Computed values

With r2SCAN+rVV10, we obtain for La₄NSe₂S (P2/m) an elastic stiffness C44 of 65.8 GPa, an elastic stiffness C55 of 62.9 GPa, an elastic stiffness C66 of 49.2 GPa, an elastic stiffness C15 of -23.6 GPa, an elastic stiffness C25 of 24.7 GPa and an elastic stiffness C35 of 0.0 GPa.
Calculations on Ca₃AgAu₆Ge₄ (Imm2) with r²SCAN yield a mean Bader charge on calcium atoms of 1.45 e, a mean Bader charge on silver atoms of -0.01 e, a mean Bader charge on gold atoms of -0.69 e and a mean Bader charge on germanium atoms of -0.05 e.
With r²SCAN, we obtain for NaTmMo2O8 (I-4) a closest Mo–O contact distance of 1.78 angstrom, a closest Tm–O contact distance of 2.34 angstrom and a closest Na–O contact distance of 2.44 angstrom.
Calculations on Ba₇Br₂Cl₁₂ (P6̄) with r2SCAN+rVV10 yield a splitting of the top two valence bands of 0.00 eV.